Simulation summary

* V2MoCo9 (space group P-3m1): RPA@PBEsol (remark: doubtful: it includes the strain energy of another functional's geometry) ΔE_mix vs. Pm-3m VCo₃ and Pm-3m MoCo₃ -11.38 meV per atom